First-principles data

α-cristobalite SiO2(101) surface with 4.9 single silanol groups per nm², band of the skeletal bend at C bonded to three C and Hf (mixed with the skeletal bend at Hf bonded to six C and two O; skeletal bend at CH bonded to two C and Hf; the lower in wavenumber of 2 such; one mode per cell) at the reacting site after the step O-H* + Hf(MeCp)2Me(OMe) → O-Hf(MeCp)Me(OMe)* + MeCpH, 1.6 nm² surface cell | rev-vdW-DF2 (remark: such values missed their lab check in r2SCAN+rVV10; the product may have lower forms) | harmonic wavenumber 325 cm-1
β-Si3N4(0001) covered with NH2 (6.0 nm⁻²) and NH (6.0 nm⁻²), band of the rock of NH2 bonded to Si (the 3rd highest in wavenumber of 3 such; one mode per cell) at the reacting site after the step N-HfCl(NH2)2* + NH3 → N-Hf(NH2)3* + HCl (earlier: HfCl4 binds at N-H and loses Cl as HCl, then NH3 replaces the grafted group's Cl with NH2, releasing HCl (twice)), 1.5 nm² surface cell | r2SCAN+rVV10 (remark: such values missed their lab check in r2SCAN+rVV10; the product may have lower forms; less sure, as it couples to atoms that were held) | harmonic wavenumber 874 cm-1 | harmonic wavenumber with D in place of H 706 cm-1